Computed values

* cubic Zr-Au-In compound ZrAuIn [P-43m, No. 215]: PET-OMAD-S (machine-learned potential) shear sound speed (polycrystalline) 1.517 km s⁻¹, Debye characteristic temperature from elastic data 179.6 K
* tetragonal Ga2Ir2Fe2NbZr [P-4m2, No. 115]: DFT-PBEsol density of states N(E) averaged over approximately E_F ± 0.2 eV 0.341 states/eV per atom, spin polarization P close to the Fermi level 63.27 %, maximum atom-resolved spin moment 0.538 μ_B
* monoclinic tungsten aluminum indium selenide W2AlInSe8 [Cm, No. 8]: r²SCAN-L calculated electronic band gap 0.00 eV
* tetragonal AlPd2Mn2Ti2Ge [P-4m2, No. 115]: PET-OMat-S (machine-learned potential) atomic volume 13.8 Å³ per atom
* tetragonal calcium indium oxide Ca3In2O6 [I4/mmm, No. 139]: r²SCAN+rVV10 electron band mass 0.33 m_e
* NiRh7Pd2 [C2]: DFT-HSE06 density of states N(E) averaged over approximately E_F ± 0.2 eV 0.571 states/eV per atom, spin polarization P close to the Fermi level -51.02 %, maximum atom-resolved spin moment 1.443 μ_B
* monoclinic yttrium gallium aluminum nitride Y2GaAlN4 [C2/m, No. 12]: DFT-HSE06 unit cell dimension a 10.40 Å, lattice parameter b 3.236 Å, unit cell dimension c 5.593 Å, theoretical density 5.931 g cm⁻³, ⟨d_NN⟩ 2.206 Å, conventional unit-cell parameter β 100.5 °
* trigonal tantalum tungsten molybdenum carbide TaWMo2C4 [P3m1, No. 156], at 4.5 GPa: DFT-r2SCAN atomic volume 10.5 Å³ per atom
* tetragonal Pt-Fe compound Pt3Fe4 [I4/mmm, No. 139]: GAM (remark: doubtful: it includes the strain energy of another functional's geometry) heat of formation -0.11 eV per atom
* tetragonal magnesium silver tin selenide MgAg2SnSe4 [I-42m, No. 121], -1.5% biaxial strain in the (110) plane: PET-OMAD-S (machine-learned potential) atomic volume 26.4 Å³ per atom
* Hg2BeTe3 [I4/mmm]: HSEsol calculated electronic band gap 0.00 eV
* C6N6Se3 [P21/m]: BEEF-vdW (remark: doubtful) electron band mass 1.43 m_e
* triclinic C9H7N3 [P-1, No. 2]: DFT (LDA) (remark: doubtful) directionally averaged hole effective mass (harmonic mean) 4.495 m_e
* monoclinic Co-Ni-Cu compound CoNi4Cu3 [P2/m, No. 10], +1% biaxial strain in the (001) plane: PBEsol+DMFT max. long-lived d moment (PM state) 1.220 μ_B, largest equal-time local magnetic moment of any d shell 1.698 μ_B, quasi-particle mass in units of the bare band mass 2.589
* AgNi2AlTe4 [I-42m]: MACE-MPA-0 (machine-learned potential) (remark: without LO-TO splitting) maximum zone-center phonon frequency (no LO-TO splitting) 278 cm-1
* C6H4ClNO2 [P1], at 6 GPa: PBEsol+D3(BJ) calculated direct gap E_g,dir 2.706 eV
* orthorhombic molybdenum nitride MoN [Pnma, No. 62], -2.4% uniaxial strain along [001]: PBEsol+DMFT max. long-lived d moment (PM state) 0.080 μ_B, largest equal-time local magnetic moment of any d shell 1.653 μ_B, quasi-particle mass in units of the bare band mass 1.120
* orthorhombic tungsten vanadium molybdenum sulfide W2VMoS8 [Imm2, No. 44]: rev-vdW-DF2 atomic volume 17.6 Å³ per atom
* Ga5Al3Sb6As2 [Cm]: PET-OMat-S (machine-learned potential) (remark: without LO-TO splitting) maximum zone-center phonon frequency (no LO-TO splitting) 325 cm-1
* V2MoS2Se4 [P3m1]: DFT-HSE06 calculated electronic band gap 0.85 eV
* hexagonal Zr-Co compound ZrCo5 [P6/mmm, No. 191]: DFT-PBEsol atomic volume 12.4 Å³ per atom
* rhombohedral molybdenum hafnium vanadium nitride Mo2HfVN4 [R3m, No. 160]: SevenNet-l3i5 (machine-learned potential) heat of formation -0.80 eV per atom
* orthorhombic Cr-Pt compound CrPt5 [Cmmm, No. 65]: MACE-MPA-0 (machine-learned potential) wavenumber of the lowest-lying optical phonon at the Brillouin zone centre (negative if imaginary) 89.14 cm-1
* Mg2Cd2HgTe5 [Cm], -2% biaxial strain in the (001) plane: DFT-PBEsol calculated direct gap E_g,dir 0.902 eV
* rocksalt NbC, -1.6% biaxial strain in the (110) plane: PBEsol+DMFT max. long-lived d moment (PM state) 0.071 μ_B, largest equal-time local magnetic moment of any d shell 1.652 μ_B, quasi-particle mass in units of the bare band mass 1.054
* orthorhombic Ba-Pd-Cd compound Ba3Pd2Cd2 [Immm, No. 71]: MS-PBEl density of states N(E) averaged over approximately E_F ± 0.2 eV 0.548 states/eV per atom
* cubic Ni-Co-Sn compound Ni2CoSn [F-43m, No. 216]: BEEF-vdW net spin moment 0.30 Bohr magnetons per atom
* tetragonal Co-Ru-Ni-Al compound Co2RuNi2Al5 [P4mm, No. 99], -4.5% uniaxial strain along [001], other dimensions held: DFT-PBEsol (remark: doubtful) E_strain 28.19 meV atom⁻¹
* tetragonal Fe-Co-Pt-Ni compound Fe3CoPtNi [P4mm, No. 99]: DFT-PBEsol heat of formation 0.01 eV per atom
* trigonal VZr2S4Se2 [P3m1, No. 156]: HSE06+D3(BJ) maximum atom-resolved spin moment 1.313 μ_B
* trigonal barium molybdenum bismuth oxide BaMoBiO6 [P312, No. 149]: PET-OMat-S (machine-learned potential) (remark: without LO-TO splitting) maximum zone-center phonon frequency (no LO-TO splitting) 661 cm-1
* cubic scandium carbide Sc4C3 [I-43d, No. 220], -1.6% biaxial strain in the (110) plane: DFT-r2SCAN E_strain 5.389 meV atom⁻¹, average in-plane stress (σ_xx + σ_yy)/2 (tensile > 0) -3.999 GPa